r2SCAN+rVV10 gives rhombohedral BiKTe<sub>2</sub> (R-3m) a magnetic moment of 0.00 μ_B/atom.
r2SCAN gives orthorhombic MoYLu<sub>3</sub>La<sub>2</sub>Sb<sub>2</sub> (Pmm2) an enthalpy of formation of -0.47 eV/atom.
HSE06 gives orthorhombic WTl<sub>2</sub>O<sub>6</sub> (Pbcn) a calculated band gap of 2.93 eV.
r2SCAN+D4 gives monoclinic HfTe<sub>4</sub> (P2<sub>1</sub>/m) a cell volume per atom of 33.8 Å^3/atom.